B2GP-PLYP-D3(BJ)//ωB97X-D3(BJ) run on the gas-phase dissociative ionization e⁻ + WO2H(OiPr) → W(O)H(OiPr) + O⁺ + 2 e⁻ (remark: not checked against measurements) finished: Eth (thermochemical, 0 K) = 21.31 eV
ωB97M-V//ωB97X-D3(BJ) run on process NiBr(g) + e⁻ → Ni⁺(g) + Br(g) + 2e⁻ (remark: not checked against measurements; includes a large, rough spin-orbit shift) finished: Eth (thermochemical, 0 K) = 10.95 eV
B2GP-PLYP-D3(BJ)//ωB97X-D3(BJ) run on appearance of Br⁺ from gaseous SnBr₄ under electron impact (co-products: SnBr₃ + 2 e⁻) (remark: not checked against measurements) finished: Eth (thermochemical, 0 K) = 14.60 eV
PBE0-D3(BJ)//ωB97X-D3(BJ) run on gas-phase dissociative electron attachment e⁻ + IrCp(py) → Ir(py)⁻ (as loosely held pieces) + Cp, py: pyridine (remark: not checked against measurements; a ground state's spin is unsure) finished: Eth (thermochemical, 0 K) = 4.62 eV